crystal & space group & case & method & remark & result \\
\hline
Si$_3$N$_4$ & - & PKA on the N sublattice, β-Si$_3$N$_4$, 3-fold-axis site, 3-coordinated (Si), 182 atoms at 0 K, PKA along hexagonal [-0.96 1 -0.04 0.97], 15° from the nearest bonded-neighbour direction, 0.5 Å impact parameter on the Si atom 1.7 Å ahead, single MD trajectory, E$_R$ = 42.8 eV & r2SCAN molecular dynamics & - & E$_{pot}$(t = 2.32 fs) − E$_{pot}$(perfect crystal) 10.23 eV; E$_{pot}$(t = 3.77 fs) − E$_{pot}$(perfect crystal) 25.83 eV; E$_{pot}$(t = 5.58 fs) − E$_{pot}$(perfect crystal) 16.09 eV; E$_{pot}$(t = 7.89 fs) − E$_{pot}$(perfect crystal) 7.81 eV; E$_{pot}$(t = 12.16 fs) − E$_{pot}$(perfect crystal) 12.71 eV; E$_{pot}$(t = 17.73 fs) − E$_{pot}$(perfect crystal) 16.81 eV \\
Cl on O's site in amorphous Ga-Zn oxide (Ga:Zn = 1:5) & - & at an O site originally bonded to Ga at 1.80 Å, Ga at 1.82 Å, Zn at 1.96 Å & HSE06 & a learned potential made the glass; not checked against measurements; one site in one model; includes a lasting rearrangement of the glass & Fermi level, counted upwards from the conduction band minimum, at which the ion takes two electrons and parts into a neutral O vacancy and a distant ion (charge +1) 0.47 eV \\
zinc-blende InP & F-43m & P on In's site next to Si on In's site, charge +2, spin 1/2, about Cs symmetry, nucleus: Si with 4 P at 2.28 to 2.30 Å, part of the defect, 2.28 Å from the atom with the most spin & DD-PBE0 on HSE06 geometries & the isotropic part lacks core polarization & Si-29 contact hyperfine constant -23.5 MHz; A$_{dip}$(²⁹Si) (A∥ = A$_{iso}$ + 2A_dip) -3.56 MHz \\
an antiparallel bilayer of Bi2Se3 in AbCaB CbAcB stacking & - & sites lettered from the bottom, anions in capitals & optB86b-vdW & not checked against measurements; sensitive to the choice of valence shells & interlayer distance between facing atomic planes 2.741 Å \\
bare, unpassivated (100) MgO & - & intact adsorbed TaCl5, coverage 0.71 × 10¹⁴ cm⁻² & r2SCAN on r2SCAN+rVV10 geometries & a bond of the surface opens & adsorption-induced vacuum level shift ΔE$_{vac}$ (relative to the surface without adsorbate) 1.27 eV \\
monoclinic ZrO2 & P21/c & Ga on Zr's site next to Ge on Zr's site, charge 0, spin 1/2, about C1 symmetry, nucleus: Zr with 7 O at 2.02 to 2.37 Å, 2.37 Å from the atom with the most spin & HSE06 & a lower, rearranged state exists; the isotropic part is numerically unsure by about 3 MHz; the isotropic part lacks core polarization & ⁹¹Zr Fermi contact term A$_{iso}$ -5.60 MHz \\
unsupported (101) nanosheet comprising 6 cationic layers of t-ZrO$_2$ (P42/nmc) & - & indexed on a 3.6 × 3.6 × 5.2 Å cell, with 2 H2O taken up on each face, doped with 2 Al for Zr and 1 O vacancy per 45 Å² cell, dopants in the outermost cation layer & LDA on r2SCAN+rVV10 geometries & the same calculation in r2SCAN+rVV10 missed its lab check; includes a lasting rearrangement of the host; the doped film is only metastable with the dopants in the middle & dopant segregation energy referenced to the central layers of the film (negative values favour segregation) -1.066 eV per Al \\
beta-Ga$_2$O$_3$ & - & Ti-vacancy pair (Ti$_{\mathrm{Ga}}$–V$_{\mathrm{O}}$), with the Ga site 6-coordinated by O (⟨d⟩ = 2.00 Å) and the O site 3-coordinated by Ga (⟨d⟩ = 1.87 Å), net spin moment 0 μ_B at q = +1, 1 μ_B at q = 0 & r2SCAN + one-dimensional multiphonon theory with HSE06 coupling & the pair isn't bound at some charges; the host also self-traps holes; other routes probably dominate; such values missed their lab check badly, and real capture can be far faster & σ$_p$ (direct multiphonon, 300 K, q = 0) 1.2e-23 cm² \\
initially adsorbate-free hexagonal La$_2$O$_3$(0001) bearing 7.5 adsorbed HBr per nm² & - & A = 1.20 nm² per surface cell & HSE06//r2SCAN+rVV10 & a rebuilt layer, which a real surface needn't reach & VBM of the upper half of the slab vs. vacuum -7.51 eV; LUMO energy of the top half of the slab with respect to the vacuum level -2.08 eV \\
rhombohedral AlLaO$_3$ & - & Ru incorporated on the La sublattice & HSE06 & a further charge may be stable & highest stable charge state 3 e; lowest value of q among the stable charge states -3 e \\
hafnon (HfSiO$_4$) & - & Al-Si pair (Al$_{\mathrm{Si}}$–Si$_{\mathrm{Hf}}$), charge -2, spin 1/2, about C1 symmetry, nucleus: O with 1 Si at 1.60 Å and 1 Hf at 2.14 Å, 2.42 Å from the atom with the most spin & r2SCAN on HSE06 geometries & in a test radical the isotropic part was over 25% off the all-electron value & isotropic hyperfine parameter a for ¹⁷O -96.5 MHz; ¹⁷O anisotropic hfi parameter (A∥ − a)/2 -7.45 MHz \\
diamond (C) & - & Pd substitutional, total spin moment of 2 μB in the 0 charge state and 3 μB in the -1 charge state & HSE06 & the spin is unsure & charge-state transition level (1−/0) referenced to the VBM 3.46 eV; charge-state transition level (1−/0) under the CBM 1.84 eV \\
OH-terminated amorphous SiO$_2$ (4.1 OH/nm²) & - & reaction O-H* + O-GeI3* → (O)2GeI2* + HI (later ligand exchange; following O-H* + GeI4 → O-GeI3* + HI; the grafted Ge is bonded to one O of the surface), lateral cell area of 1.45 nm² & transition-state theory on r2SCAN+rVV10 & this method missed its lab check on barriers; one patch of a glass that a learned potential made & log k (base 10, s⁻¹), 100 °C -6.7; log k (base 10, s⁻¹), 200 °C -2.8; log k (base 10, s⁻¹), 300 °C -0.2; log k (base 10, s⁻¹), 400 °C 1.6 \\
monoclinic HfO$_2$ & - & N-Zr pair (N$_{\mathrm{O}}$–Zr$_{\mathrm{Hf}}$), charge 0, spin 1/2, on the O site with 3 Hf at a mean 2.08 Å, about C1 symmetry, nucleus: Hf with 6 O at 2.06 to 2.26 Å and 1 N at 2.11 Å, 2.11 Å from the atom with the most spin & DD-PBE0 on HSE06 geometries & this charge is never the stable one; the isotropic part lacks core polarization & A$_{iso}$(¹⁷⁷Hf) -22.0 MHz; ¹⁷⁷Hf anisotropic hyperfine parameter b (A∥ = a + 2b) 1.64 MHz \\
O-deficient, Ca-doped monoclinic Hf$_{0.25}$Zr$_{0.75}$O$_2$ (P21/c), 3.12% of cation sites holding Ca and 1.56% of O sites empty for charge neutrality & - & 0 GPa, Zr$_{24}$Hf$_7$CaO$_{63}$ quasirandom supercell, single configuration & PBEsol & not checked against measurements & energy relative to the polar o-phase (Pca2_1) -48.1 meV per formula unit \\
wurtzite GaN with 8.33% Sr and 8.33% Sn on the cation sublattice & - & unstressed single-domain crystal, disorder represented by a single Ga$_{40}$Sr$_4$Sn$_4$N$_{48}$ quasirandom cell & r2SCAN & the same calculation in r2SCAN+rVV10 missed its lab check & piezoelectric charge coefficient (d33) 3.4 pm/V; piezoelectric charge coefficient (d31) -1.7 pm/V; piezoelectric charge coefficient (d15) -4.2 pm/V; d33,f piezo coefficient of a clamped thin film (c-axis direction) 2.32 pm/V \\
H-terminated Si(110) (apart from the reaction site) & - & band of the bend of SiH bonded to three Si (4 modes per cell) beside the reacting site before the step BH3(g) → BH2* + H* (at two bonded surface atoms (bare Si and bare Si)), A$_{cell}$ = 1.3 nm² & PBEsol & not checked against measurements; rough, from few k-points & I$_{IR}$ per cell (in-plane, x + y) 1100 km/mol \\
dissociation of adsorbed Co(CH$_2$CHCH$_2$)(CO)$_3$ into adsorbed Co(CO)$_3$ and CH$_2$CHCH$_2$ on the Co/Si-terminated CoSi(100) surface bearing 5.1 I atoms per nm² & - & lateral cell area: 1.56 nm² & harmonic transition-state theory on r2SCAN+rVV10//rev-vdW-DF2 & the same calculation in rev-vdW-DF2 missed its lab check on clean surfaces' barriers; any barrier to entering the layer is left out; the slab's lower magnetic state isn't used; may be too fast, as any rise to the separated fragments isn't counted & log10 of the reactive sticking coefficient at 300 °C, neglecting site blocking by the layer -10.1 \\
Cl-terminated Si$_{0.5}$Ge$_{0.5}$(100)-(2×1) with one Cl per dimer atom & - & etch step (*Si)GeCl3 → *SiCl + GeCl2(g) (GeCl2 leaving; once the site has reacted with 2 Cl2), at the Ge that starts bonded to Cl at 2.18, Cl at 2.18, Cl at 2.20, Cl at 2.77 and Si at 2.53 Å, whose 2.18 Å bond breaks, whose 2.53 Å bond breaks, 1.22 nm² cell & rev-vdW-DF2//r2SCAN+rVV10 & r2SCAN+rVV10 missed its lab check on desorption; includes the strain of a crowded layer; may include the relief of strain in an etched pit; one random arrangement of the alloy; other bonds change too & reaction energy to separated products -0.66 eV; desorption energy E$_{des}$ of the volatile product 0.14 eV \\
amorphous Ga-Zn mixed oxide with a molar Ga-to-Zn ratio of 5:1 & - & Ga atom (bonded to 4 O at 1.81 to 1.95 Å), melt-quench model no. 7, without defects & r2SCAN with semicore states & such values missed their lab check; a learned potential made the glass & NQCC C_Q for Ga-71 30.6 MHz \\
the reaction Ir(CH2CHCH2)3* → Ir(CH2CHCH2)2(CH2CHCH)* + H* on Ir(111) precovered with 3.1 CH2CHCH2 per nm² & - & 1.61 nm² cell & rev-vdW-DF2 & this method missed its lab check on clean surfaces' barriers; the barrier may be far too high, as the path may not begin at the reactant's lowest pose; any barrier to entering the layer is left out & transition-state energy relative to the gas-phase reactant -0.36 eV \\
reactant complex (RC) for the insertion reaction SnCl$_2$ + SiHCl → Sn(SiHCl$_2$)Cl in the gas phase & - & S = 0 & ωB97X-D3(BJ) & - & ΔS(298 K, 1 bar) relative to separated reactants -164.7 J/(mol K); additional inter-reactant Sn–H bond distance 2.02 Å; MBO of the extra Sn–H bond between the two reactants 0.35; sum of Hirshfeld charges on the atoms of the first reactant 0.08 e \\
Cu replacing Mo at the (114)[1$\bar{1}$0] STGB in C11b MoSi$_2$ & - & substitutional at the most compressed Mo site, one solute per 0.81 nm² & r2SCAN & not checked against measurements & segregation energy from substitutional solution in the MoSi$_2$ bulk (negative when the solute is bound) -0.24 eV \\
Ag & Fm-3m & In migration by the vacancy mechanism, path: the lowest for long-range travel, on Ag's site, paired with a vacancy of Ag & RPBE & a rival form or path lies close; the same calculation in PBEsol missed its lab check & lowest principal value of the migration dipole tensor, P$_{saddle}$ − ⟨P$_{ground}$⟩ with the ground state averaged over its orientations (positive when it dilates the lattice) -0.1 eV; ΔP$_2$ (ΔP$_1$ ≤ ΔP$_2$ ≤ ΔP$_3$), principal values of the saddle-point elastic dipole minus the orientation-averaged ground-state dipole, positive = expansive 0.5 eV; largest principal value of the saddle-point elastic dipole tensor relative to the orientationally averaged ground-state dipole tensor (positive for lattice expansion) 4.8 eV \\